Simulation summary

Within transition-state theory on PBEsol with r2SCAN+rVV10's prefactor, a lone Ru adatom on the Ni-alloyed Mo(110) surface, with Ni in 25% of top-layer sites (remark: not checked against measurements; the added element's arrangement is assumed) is found to have a rate per path of hopping in the easiest direction (25 °C) of 0.036 s⁻¹, a rate per path of hopping in the easiest direction (100 °C) of 21 s⁻¹, a rate per path of hopping in the easiest direction (250 °C) of 31000 s⁻¹ and a rate per path of hopping in the easiest direction (400 °C) of 1.8e+06 s⁻¹.

Within r2SCAN+rVV10//rev-vdW-DF2, an adlayer of (CH3)3CN on Si-terminated NbSi2(10-12) (2.05 nm² cell) (remark: not checked against measurements) is found to have a mean formation energy per adsorbate (0.5 per nm², against CH4(g), NH3(g) and H2(g)) of 1.86 eV, a mean formation energy per adsorbate (1.0 per nm², against CH4(g), NH3(g) and H2(g)) of 1.83 eV, a mean formation energy per adsorbate (1.5 per nm², against CH4(g), NH3(g) and H2(g)) of 1.89 eV, a mean formation energy per adsorbate (2.0 per nm², against CH4(g), NH3(g) and H2(g)) of 1.91 eV, a mean formation energy per adsorbate (2.4 per nm², against CH4(g), NH3(g) and H2(g)) of 1.98 eV and a mean formation energy per adsorbate (2.9 per nm², against CH4(g), NH3(g) and H2(g)) of 2.08 eV.

An Al atom (bonded to 3 C, and to O of the surface) of intact adsorbed AlEt3 on silanol-terminated α-quartz SiO2(0001) slab (geminal SiOH: 9.7 nm⁻²) (areal coverage of 0.70 per square nanometer) was studied in PBEsol ΔSCF on r2SCAN+rVV10 geometries (remark: not checked against measurements), where its core-level Al 2p3/2 binding-energy shift (relative to Al bonded to 3 C in gaseous AlEt3) equals -1.29 eV.

A Zr atom (bonded to 4 N, and to O of the surface) of intact adsorbed Zr(NMe2)4 on a-HfO2 with OH coverage of 6.7 nm⁻² (areal coverage of 0.84 per square nanometer) was studied in HSE06 ΔSCF on r2SCAN+rVV10 geometries (remark: not checked against measurements; one small patch, and a learned potential made the glass; at best metastable, as a reacted form is lower; a bond of the surface opens; less sure for a transition metal in a compound), where its core-level Zr 3d5/2 binding-energy shift (relative to Zr bonded to 4 N in gaseous Zr(NMe2)4) equals 0.01 eV.

A neutral Ti vacancy in Ti2N (P42/mnm) (removed Ti referred to the pure element) was studied in RPBE on rescaled r2SCAN geometries (remark: not checked against measurements), where its defect formation energy equals 3.44 eV.

Within r2SCAN+rVV10, the perovskite modification of SrZrO3 (Pnma phase, (110) film biaxially strained by +2%) (remark: not checked against measurements) is found to have an effective coordination number of Zr of 6, a largest displacement of Zr from its ideal site of 0.00 Å and a largest displacement of O from its ideal site of 0.45 Å.

Within r2SCAN+rVV10, a full inhibitor layer of dichlorodimethylsilane (bound by SiMe2Cl2 → SiC2H6Cl* + Cl*) on TiN(100) (clean surface) (lateral cell area 1.78 nm², 1.7 molecules per square nanometre) (remark: its electronic state is in doubt) is found to have a diameter of the widest opening once the most weakly held molecule is removed of 6.1 Å, a fraction of the surface covered by the molecules' van der Waals spheres of 0.71, a diameter of the widest opening of 3.4 Å and a mean height of the molecules' top atoms above the surface of 4.1 Å.

polar orthorhombic (Pca21) Hf0.5Zr0.5O2 with Al on 12.5% of the cation sites and Ta on 12.5% of the cation sites (stress-free, one quasi-random Hf12Zr12Al4Ta4O64 cell, single domain, axis 1 the long one and 3 along the polarization as counted from fluorite) was studied in r2SCAN meta-GGA (remark: not checked against measurements; the polar phase is strongly distorted), where its piezoelectric constant e31 equals -5.60 C/m², its piezoelectric constant e32 equals -2.39 C/m², its piezoelectric constant e15 equals -0.86 C/m² and its piezoelectric constant e24 equals -0.13 C/m².